Simulation summary

Ga4AlBAs6 in P3m1 (+2% biaxial strain in the (11-20) plane) was studied in hybrid DFT (HSE06), where its a-axis length equals 3.964 Å, its unit-cell parameter c equals 19.66 Å, its ρ equals 4.829 g/cm³, its mean distance to the closest neighbouring atom equals 2.368 Å, its minimum first-shell coordination distance d_min of Ga equals 2.433 Å and its distance from gallium to the furthest atom in its first coordination sphere equals 2.499 Å.

Cu2HgSiSeTe3 in Cm was studied in DFT (r2SCAN), where its a-axis length equals 8.560 Å, its b equals 8.586 Å, its unit-cell parameter c equals 7.163 Å, its ρ equals 6.376 g/cm³, its mean distance to the closest neighbouring atom equals 2.494 Å and its β angle of the conventional unit cell equals 126.0 deg.

Within r²SCAN+D3(BJ), W2S3Se in Cm is found to have an a-axis length of 12.73 Å, a b of 3.203 Å, a unit-cell parameter c of 5.543 Å, a ρ of 8.062 g/cm³, a mean distance to the closest neighbouring atom of 2.424 Å and a β angle of the conventional unit cell of 98.22 deg.

FrKNaSb in P-3m1 was studied in hybrid DFT (HSE06), where its a-axis length equals 5.661 Å, its unit-cell parameter c equals 12.77 Å, its ρ equals 3.813 g/cm³ and its mean distance to the closest neighbouring atom equals 3.536 Å.

Ga2SeTe2 in Imm2 (uniaxial strain ε = +2.25% along [100]) was studied in hybrid DFT (HSE06), where its a-axis length equals 4.241 Å, its b equals 12.21 Å, its unit-cell parameter c equals 5.938 Å, its ρ equals 5.115 g/cm³, its mean distance to the closest neighbouring atom equals 2.473 Å and its minimum first-shell coordination distance d_min of Te equals 2.647 Å.

tetragonal platinum(II) sulfide was studied in DFT (r2SCAN), where its a-axis length equals 3.496 Å, its unit-cell parameter c equals 6.112 Å, its ρ equals 10.10 g/cm³, its mean distance to the closest neighbouring atom equals 2.322 Å and its minimum nearest-neighbour distance for Pt equals 2.322 Å. Measurements on PtS (P42/mmc) find a = 3.48, c = 6.11 Å (tetragonal, X-ray diffraction) and a density of 10.04 g/cm³ (298 K).

Within hybrid DFT (HSE06), KCO2H in Cmcm (under biaxial strain of -1% in the (100) plane) is found to have an a-axis length of 5.948 Å, a b of 6.797 Å, a unit-cell parameter c of 6.977 Å, a ρ of 1.981 g/cm³, a mean distance to the closest neighbouring atom of 1.513 Å and a minimum first-shell coordination distance d_min of K of 2.837 Å.

Ru2PtAl3 in P4/mmm (at p = 5 GPa) was studied in DFT (r2SCAN), where its a-axis length equals 2.997 Å, its unit-cell parameter c equals 8.850 Å, its ρ equals 9.990 g/cm³, its mean distance to the closest neighbouring atom equals 2.548 Å, its minimum first-shell coordination distance d_min of Ru equals 2.514 Å and its distance from ruthenium to the furthest atom in its first coordination sphere equals 2.583 Å.

CuPTe3 in P4_2/mnm was studied in DFT (r2SCAN), where its a-axis length equals 5.659 Å, its unit-cell parameter c equals 17.37 Å, its ρ equals 5.699 g/cm³, its mean distance to the closest neighbouring atom equals 2.541 Å, its minimum first-shell coordination distance d_min of Te equals 2.514 Å and its distance from tellurium to the furthest atom in its first coordination sphere equals 2.689 Å.

Hf2Ir2Co2GaAl in P-4m2 (under biaxial strain of -0.8% in the (001) plane) was studied in DFT-PBEsol, where its a-axis length equals 4.304 Å, its unit-cell parameter c equals 6.213 Å, its ρ equals 13.79 g/cm³, its mean distance to the closest neighbouring atom equals 2.649 Å, its minimum first-shell coordination distance d_min of Ir equals 2.643 Å and its distance from iridium to the furthest atom in its first coordination sphere equals 2.665 Å.

Within DFT (r2SCAN), PtAgF6 in R-3 (at p = 4 GPa) is found to have an a-axis length of 4.930 Å, a ρ of 6.887 g/cm³ and a mean distance to the closest neighbouring atom of 1.967 Å.

stannite-type Cu2CdSiTe4 was studied in hybrid DFT (HSE06), where its a-axis length equals 6.170 Å, its unit-cell parameter c equals 11.92 Å, its ρ equals 5.695 g/cm³, its mean distance to the closest neighbouring atom equals 2.593 Å, its minimum first-shell coordination distance d_min of Cu equals 2.599 Å and its distance from copper to the furthest atom in its first coordination sphere equals 2.599 Å. Measurements on Cu2CdSiTe4 (I-42m) find a = 6.12, c = 11.79 Å (tetragonal) and a density of 5.8811 g/cm³ (tetragonal, calculated from X-ray cell).